Calculated properties

## AcBr2I (Cmcm), (010) surface, 12.2 Å film
r2SCAN results
computed lowest direct bandgap: 3.438 eV

## CuAsSe2 (Pna21), (1 0 0) face, t_film = 3.8 Å
HSE06 results
computed lowest direct bandgap: 1.560 eV

## strontium zirconate (C2/c), (1 1 0) face, t_film = 11.1 Å
HSE06 results
computed lowest direct bandgap: 3.588 eV

## TlCaI3 (P21/m), 2D sheet, N = 3 layers
HSE06 results
computed lowest direct bandgap: 3.990 eV
hole eff. mass (directional harmonic avg.): 1.272 m_0